[r2SCAN] a Ga vacancy with added 2 H near the interface of amorphous SiO2 on amorphous InGaZnO4, 2.6 Å into the amorphous InGaZnO4 from interface 1 (remark: one site in one model; the defect moves or rebonds away from this site; includes a wider rearrangement of the stack; an unsure charge correction; not checked against measurements): −ΔE for the capture of 2 free H atoms, with q = +3 before and after capture = 8.86 eV
[PBEsol + Boltzmann transport with a constant mean free path] Heusler Ni2NbAl, r2SCAN structure (remark: not checked against measurements; the lattice has imaginary phonons at 295 K in one or more functionals): orbital magnetoresistance with the field perpendicular to the current (three-axis average, field × mean free path = 100 T nm) = 0.67 %, orbital magnetoresistance with the field perpendicular to the current (three-axis average, field × mean free path = 1000 T nm) = 37 %, longitudinal Lorentz-force magnetoresistance Δρ/ρ0 (three-axis mean, B × mean free path = 100 T nm) = 0.30 %, longitudinal Lorentz-force magnetoresistance Δρ/ρ0 (three-axis mean, B × mean free path = 1000 T nm) = 6.0 %
[HSE06 + Boltzmann transport with a constant mean free path] Rh2Si (Pnma, no. 62), r2SCAN structure, axes b < a < c (remark: the same calculation in r2SCAN missed its lab check): 295 K ordinary Hall coeff. (low field, B along a, − for electrons, + for holes) = 0.640 ×10⁻¹⁰ m³/C, 295 K ordinary Hall coeff. (low field, B along b, − for electrons, + for holes) = -2.85 ×10⁻¹⁰ m³/C, normal Hall coefficient at 295 K in a weak magnetic field parallel to c (negative for n-type conduction) = -4.01 ×10⁻¹⁰ m³/C, orientationally averaged weak-field ordinary Hall coefficient at 295 K = -2.07 ×10⁻¹⁰ m³/C
[HSE06 on r2SCAN geometries] In-Ga-Zn oxide (amorphous, 2:1:2 metal atomic ratio), In atom (bonded to 6 O; 3.91 Å from the defect) at an O vacancy holding one H (charge +1; as H on metal; the missing O was bonded to 3 In and 1 Ga; nearest metals Ga at 1.8 Å, In at 2.4 Å, In at 2.5 Å, In at 2.5 Å and Ga at 3.6 Å) (remark: such values missed their lab check, which had only other elements; a learned potential made the glass): ¹¹⁵In quadrupole coupling C_Q (eQV_zz/h) = -137 MHz
[optB88-vdW//rev-vdW-DF2] decomposition of chemisorbed or physisorbed CH3CHCH2 to surface-bound CH3CHCH and H on Al/Ni-terminated NiAl(110) (remark: the same calculation in rev-vdW-DF2 missed its lab check): barrier height from the adsorbed reactant to the transition state = 0.89 eV, transition-state level on the energy profile, with the gas-phase reactant as zero = 0.51 eV
[r2SCAN] α-quartz SiO2 (P3221), C on O's site (remark: this charge state isn't settled): d_min(C–O), q = +4 = 1.13 angstrom, carbon displacement from the lattice site in the +4 charge state = 0.92 angstrom, d_min(C–O), q = +2 = 1.27 angstrom, carbon displacement from the lattice site in the +2 charge state = 0.63 angstrom, d_min(C–Si), q = -1 = 1.75 angstrom, carbon displacement from the lattice site in the -1 charge state = 0.36 angstrom
[ωB97M-V without VV10//ωB97X-D3(BJ)] gaseous Si(tBu)Cl2, name: (tert-butyl)dichlorosilicon (remark: not checked against measurements): mean static electronic polarizability ⟨α⟩ = 15.9 Å3
[PBE0-D3(BJ)//ωB97X-D3(BJ)] gaseous BH2(SiH3), name: (silyl)borane (remark: not checked against measurements): IP_vert = 10.74 eV, IP_ad = 9.40 eV, VEA = 0.68 eV, AEA = 0.94 eV, vertical detachment energy (VDE) of the anion = 1.04 eV
[r2SCAN-D4/SMD//B3LYP-D4] Si–Ge bond oxidation in Si(SiH3)2(OH)-GeH3 (SiGe cluster model) by aqueous H2O2, 3 further explicit waters, etchant at 1 mol/L, multistep oxidation (remark: this method missed its lab check): reactant-complex free energy at 25 °C, referenced to the free reactants = 12.1 kJ/mol, free-energy difference at 25 °C (first intermediate, an adduct, minus separated reactants) = 60.2 kJ/mol, ΔG of TS2 vs. separated reactants (H transfer, 25 °C) = 61.6 kJ/mol, Gibbs free energy of the second intermediate (adduct) relative to the separated reactants at 25 °C = 63.5 kJ/mol, Gibbs energy of the third transition state relative to the separated reactants (Ge-O forms, Si-Ge breaks, O-O breaks and 2 H transfers, 25 °C) = 56.1 kJ/mol, relative Gibbs energy of the post-reaction complex (25 °C, separated reactants as zero) = -422.0 kJ/mol
[r2SCAN with a full core hole] a-In-Zn-O (cation ratio In:Zn = 1:1), O atom (neighbours Zn at 2.08 Å (which has 4 O), In at 2.11 Å (5 O), In at 2.23 Å (6 O), In at 2.25 Å (5 O)), defect-free, quenched sample 2, 1 eV broadening, energy scale calibrated to ZnO's measured peak (remark: not checked against measurements; a learned potential made the glass): oxygen K-edge photoabsorption cross section at peak 1 of 3 = 0.92 Mb, O K-edge XANES peak height (absolute cross section, 2nd of 3 peaks) = 0.76 Mb, O K-edge XAS peak height (absolute cross section, 3rd of 3 peaks) = 0.45 Mb
[transition-state theory on optB88-vdW//r2SCAN+rVV10] clean ruthenium (0001) surface, reaction [C4H9S]* + MoO2Cl2 → Cl* + [C4H9S]MoO2Cl* at a full inhibitor layer of butanethiol (bound by BuSH → C4H9S* + ½ H2; 5.7 per nm²), 1.57 nm² cell, gas at 10 Pa (remark: not checked against measurements; from a constrained structure, not a true saddle; the top may be a constrained point on the way into the layer; with estimated vibrations): common logarithm of the forward reaction rate coefficient (per second, from the adsorbed state) at 400 °C = -8.2
[one-shot HSE06 on r2SCAN+rVV10 orbitals and geometries] unsupported 6-cation-layer slab model of the (10-10) surface of α-Ga2O3 (corundum, R-3c), indexed on a 5.0 × 5.0 × 13.4 Å cell, bare (remark: not checked against measurements; the k-mesh can miss a band edge): energy from the valence band maximum to the vacuum level (average of both surfaces) = 8.17 eV, electron affinity averaged over both surfaces = 4.36 eV, computed electronic band gap (counting any surface states) = 3.81 eV
[PBE0-D3(BJ)//ωB97X-D3(BJ)] gaseous RuO2(OH)⁺, singlet, cation of: hydroxodioxoruthenium: singlet-to-triplet electronic energy change = 0.05 eV
[HSE06 on r2SCAN geometries] InAs (F-43m) at a substitutional Be doping level of 5.6×10²⁰ cm⁻³ (In-site dopant fraction x = 3.12%), periodic array of neutral dopants, at the undoped r2SCAN+rVV10 lattice, no spin-orbit coupling (remark: not checked against measurements): Fermi level depth below the valence band maximum (undoped host, rigid-band approximation, same hole concentration) = 0.190 eV, rigid-band density of states at the Fermi level of the undoped host at the same hole concentration = 4.5e+21 per eV per cm³
[PBEsol ΔSCF on r2SCAN+rVV10 geometries] adsorbate-free Rh(111), C atom (bonded to 3 H and C; one of 2 alike) of intact adsorbed acetone, coverage 1.01 per nm² (remark: not checked against measurements): core-level C 1s binding-energy shift (relative to C bonded to 3 H and C in gaseous acetone, after adding the adsorbate-free surface's work function) = -1.96 eV
[LAK ΔSCF on r2SCAN geometries] o-phase Hf0.5Zr0.5O2 with W(001) top and bottom electrodes and 6.0 added O per nm², O atom (bonded to 2 Zr at 2.00 to 2.20 Å and 1 W at 2.23 Å; 2.0 Å into the orthorhombic Hf0.5Zr0.5O2 from the electrode's outer plane that the polarization points towards) in a stack (remark: atoms' shifts narrowly missed their lab check; one small model of the interface; the stack has a lower, rebuilt form; the oxide's binding energies are probably too high): O 1s binding energy relative to the Fermi level, calibrated to one measured line = 530.15 eV
[ωB97M-V without VV10//ωB97X-D3(BJ)] gaseous GeCl3(NH2), name: aminotrichlorogermane: total dipole moment = 2.26 D
[HSE06] V_O near the a-HfO2/a-SiO2 interface, 2.7 Å into the amorphous HfO2 from interface 1, at a site bonded to 3 Hf (remark: one site in one model; this method missed its lab check): isotropic part of the 177Hf hyperfine tensor at the atom with the largest spin, charge state +1 = 151.4 MHz
[PBEsol] HfO2 with the monoclinic P21/c structure, Sc acceptors on 6.25% of the cation sublattice, O-site vacancies (1.56%) providing charge compensation, stress-free, one quasi-random Hf30Sc2O63 cell (remark: not checked against measurements): smallest of the three pseudocubic lattice parameters = 5.104 angstrom, intermediate axis length of the pseudocubic unit cell = 5.168 angstrom, longest pseudocubic axis = 5.271 angstrom
[HSE06 on r2SCAN geometries] amorphous In2O3 (a-In2O3), O atom (neighbours In at 2.10 Å (which has 4 O), In at 2.14 Å (6 O), In at 2.17 Å (5 O), In at 2.52 Å (6 O); 2.51 Å from the defect) at an O vacancy holding one H (charge 0; as H on metal; the missing O was bonded to 3 In; nearest metals In at 1.6 Å, In at 2.1 Å, In at 2.4 Å, In at 3.1 Å and In at 3.8 Å) (remark: not checked against measurements; a learned potential made the glass; this form is never the stable one in HSE06): ¹⁷O Fermi contact term = -67.1 MHz, principal ¹⁷O hyperfine coupling constant of smallest magnitude = -56.1 MHz, ¹⁷O hyperfine tensor eigenvalue of second-largest magnitude = -56.1 MHz, ¹⁷O hyperfine tensor eigenvalue of greatest magnitude = -89.0 MHz
[ωB97M-V//ωB97X-D3(BJ)] gaseous SiEt3Cl, name: chlorotriethylsilane (remark: not checked against measurements): IP_vert = 9.92 eV, IP_ad = 9.07 eV
[r2SCAN ΔSCF on r2SCAN+rVV10 geometries] (10-10) surface of GaN with one NH2 group bound to each outermost gallium atom and one hydrogen atom to each outermost nitrogen atom, surface Ga atom (bonded to 4 N; 1.7 Å below the surface's top heavy atom; one of 6 alike) (remark: its lab check passed, but had no case like this; its calibration, in a metal, may not carry over): Ga 2p3/2 XPS binding energy on the vacuum scale with single-line experimental calibration = 1121.12 eV
[RPBE//rev-vdW-DF2] the reaction NH3* + Cl* → NH2* + HCl* on Si-terminated tetragonal MoSi2(112) (remark: not checked against measurements): ΔE_rxn (species adsorbed separately) = 1.15 eV
[r2SCAN+rVV10] Cl-adsorbed Al(100) (θ = 9.4 Cl/nm², initially adsorbate-free surface), 1.27 nm² cell (remark: a rebuilt layer, which a real surface needn't reach): broken backbonds per supercell = 27
[rev-vdW-DF2] CuAl2 (I4/mcm, no. 140), (111) slab, outer planes as cut: Cu2/Al/Al2/Al at depths of 0.0/0.2/0.8/1.4 Å, axes: 6.0 × 6.0 × 4.9 Å (remark: not checked against measurements): surface energy (at mid-range chemical potentials) = 1.56 J/m², surface energy (Al-poor limit) = 1.54 J/m², surface energy (Al-rich limit) = 1.57 J/m²
[LDA] perovskite CaHfO3, (111) film at -2% biaxial strain, space group P21/c, pseudocubic axes a ≤ b ≤ c, single domain at 0 K and fixed strain (remark: not checked against measurements): smallest principal static dielectric constant εs,min = 22.2, intermediate principal static dielectric constant = 22.8, largest principal component of the total (electronic + ionic) static dielectric tensor = 33.8
[ωB97M-V without VV10//ωB97X-D3(BJ)] gaseous GaH3(CO), name: carbonyltrihydridogallium (remark: not checked against measurements): mean static electronic polarizability ⟨α⟩ = 7.18 Å3
[ωB97M(2)//PBE0-D3(BJ)] gas-phase reaction BH2N(CH3)2 → BH2NCH3 + CH3 (remark: not checked against measurements): ΔH_rxn at 298 K = 383.1 kJ/mol
[CCSD(T)//ωB97X-D3(BJ)] gas-phase dissociative electron attachment e⁻ + SbH(NHMe)2 → Sb(NHMe)2 + H⁻ (remark: not checked against measurements): minimum energy thermochemically required for the reaction at 0 K = 2.04 eV
[HSE06 on r2SCAN geometries] a-In-Ga-O (cation ratio In:Ga = 1:5), H atom (neighbours Ga at 2.18 Å (which has 4 O); nearest O at 2.46 and 2.51 Å) with the most spin in its sphere at interstitial H (charge 0; as H on metal; nearest metals Ga at 2.2 Å, Ga at 2.9 Å, In at 3.1 Å, Ga at 3.3 Å and Ga at 3.3 Å) (remark: a learned potential made the glass; the structure isn't a minimum in HSE06; this form is never the stable one in HSE06): ¹H Fermi contact hyperfine coupling = 1347 MHz, smallest-magnitude eigenvalue of the ¹H hyperfine matrix = 1343 MHz, intermediate-magnitude principal value of the ¹H hyperfine tensor = 1346 MHz, largest-magnitude principal value of the ¹H hyperfine tensor = 1353 MHz
[r2SCAN+rVV10] vacuum-separated ZrO2 (011) slab containing 5 cation planes and constructed from the nonpolar orthorhombic structure (space group Pbcn), indexed on a 5.0 × 5.6 × 5.2 Å cell, bare (remark: not checked against measurements; the Pbcn crystal isn't quite a minimum; it may have no barrier to the lower form; only metastable): separation of cation layers 1 and 2 (layer 1 outermost, mean of the two faces) = 1.772 angstrom, separation of cation layers 2 and 3 (layer 1 outermost, mean of the two faces) = 1.938 angstrom
[binary-encounter-Bethe (BEB) theory on Hartree-Fock orbitals with an ωB97M-V threshold] gaseous TaO2H, name: hydridodioxotantalum (remark: not checked against measurements; Hartree-Fock's electronic state may differ from DFT's): electron-impact TICS at 12 eV = 0.101 Å², electron-impact TICS at 15 eV = 0.795 Å², electron-impact TICS at 20 eV = 2.57 Å², electron-impact TICS at 30 eV = 4.90 Å², electron-impact TICS at 50 eV = 6.85 Å², electron-impact TICS at 70 eV = 7.47 Å²